DFT results

LaAu₄ZnAl₂ (R3̄m), neutral Va_Al, 32-atom supercell by r²SCAN+SOC → electronic DOS in a window of about ±0.4 eV centered on the Fermi energy 0.381 states/eV per atom
NiFe (P4/nmm), (100) facet, 6.1 Å thick layer by DFT-PBEsol → total magnetic moment per atom 1.70 Bohr magnetons per atom
ScSbSe₂Te (P1), As_Te (next to 2 Sb and 1 Sc), 1/6 substitution by r²SCAN+D3(BJ) → a-axis length 3.930 angstrom, b 7.144 angstrom, c lattice constant 10.11 angstrom, average bond length at the dopant site (3 nearest neighbors) 2.684 angstrom, ΔV_atom/V_atom -1.930 %
Cs₂PbZn₂S₄ (C2/m) by MACE-MPA-0 (machine-learned potential) → atomic volume 29.1 Å³ per atom
Cr4AlB6 (Cmmm), In substituting for Al, 1 in 4 by DFT (LDA) (remark: doubtful: it includes the strain energy of another functional's geometry) → energy of substitution 2.11 eV
CsVSe₂ (C2/c), (100) facet, 10.5 Å thick layer by DFT-PBEsol → total magnetic moment per atom 0.13 Bohr magnetons per atom
Zr₂Pt₂Ga (C2/c), (100) facet, 4.4 Å thick layer by DFT-PBEsol → work function 3.79 eV
Ta₂W₂O₁₁ (R3̄m) by rVV10 → atomic volume 15.9 Å³ per atom
V4Mo5 (C2/m), (110) surface, 7.4 Å film by DFT-HSE06 → electronic DOS in a window of about ±0.2 eV centered on the Fermi energy 0.681 states/eV per atom
Ti2NbPd (P4/mmm), (110) surface, 11.2 Å film by r²SCAN+SOC → electronic DOS in a window of about ±0.2 eV centered on the Fermi energy 1.226 states/eV per atom
MgScGa (P31m), Sn_Ga (next to 6 Mg and 3 Sc), 1/9 substitution by DFT-r2SCAN → electronic DOS in a window of about ±0.4 eV centered on the Fermi energy 0.507 states/eV per atom
BaZnOS (P3m1), N substituting for O, 1 in 9 by DFT-PBEsol → energy of substitution 5.24 eV
Hf₂TaIr (P4/mmm), (110) facet, 4.6 Å thick layer by DFT-HSE06 (remark: doubtful: it includes the strain energy of another functional's geometry) → specific surface energy 1.84 J m⁻²
ScAgHfSe₄ (Imma) by BLYP → atomic volume 26.7 Å³ per atom
Ta₈CrCo₁₅ (R3̄m) by DFT-HSE06 → electronic DOS in a window of about ±0.4 eV centered on the Fermi energy 0.510 states/eV per atom, spin polarization P close to the Fermi level 34.22 %
Sc₂Ti₂Sn₂O (I4/mmm), neutral Va_O, 35-atom supercell by DFT-r2SCAN → mean radial shift ⟨Δr⟩ of the defect's first neighbours (negative if inward) -0.053 angstrom, maximum change in position of a host atom 0.070 angstrom
Ga₂Al₂NP₃ (Cm), (010) facet, 5.5 Å thick layer by r²SCAN+SOC → CBM depth below vacuum 4.61 eV
ordered AuInTe₀.₂₅Se₁.₇₅ (Pm) by DFT-HSE06 → atomic volume 30.5 Å³ per atom
Ti₄O₅ (I4/m), Cd_Ti, 1/16 substitution by DFT-PBEsol → energy of substitution 4.66 eV
LaY₄Al₅ (P4/mmm), (101) facet, 10.6 Å thick layer by DFT-HSE06 → work function 3.35 eV
TiTa (Cmmm), (100) facet, 9.3 Å thick layer by DFT-r2SCAN → average nearest-neighbor distance 2.701 angstrom, minimum interatomic distance 2.643 angstrom
LiSbS (P21/m), O substituting for S, 1 in 8 by DFT-PBEsol (remark: doubtful: two programs disagree under PBEsol) → energy of substitution -1.23 eV
Ba₃SiO (Pnma), (001) facet, 3.7 Å thick layer by DFT-PBEsol → VBM depth below vacuum 2.17 eV
Hf₅MnSb₂ (I4/mcm), (101) facet, 4.9 Å thick layer by DFT-PBEsol → work function 4.07 eV